First-principles data

With r²SCAN+rVV10, we obtain for the (10-11) facet of Ca1 H1 I1 O1 (P63mc) (remark: perhaps lowered by a distortion) a γ_surf of 0.46 J/m^2.
Calculations on the (311) surface of Au2SiO3 (Cmcm) with r²SCAN (remark: may be polar) yield a γ_surf of 0.72 J/m^2.
Calculations on the (321) facet of Ba1 Cd1 (Pm-3m) with r²SCAN (remark: perhaps lowered by a distortion) yield a γ_surf of 0.49 J/m^2.
With r²SCAN, we obtain for the (21-1) surface of Sc4ZrO (C2/c) a γ_surf of 1.45 J/m^2.